## the reaction CH2N* → CH2* + N* on Al/Rh-terminated RhAl(110)
harmonic transition-state theory on r2SCAN+rVV10//rev-vdW-DF2 results
remark: the same calculation in rev-vdW-DF2 missed its lab check on barriers
log10 k$_{fwd}$ (s⁻¹) at 200 °C: -10.2
log10 k$_{fwd}$ (s⁻¹) at 300 °C: -6.1
log10 k$_{fwd}$ (s⁻¹) at 400 °C: -3.1
log₁₀(k_−1/s⁻¹), reverse step, per site with θ = 1 for each reacting adsorbate, T = 300 °C: 1.3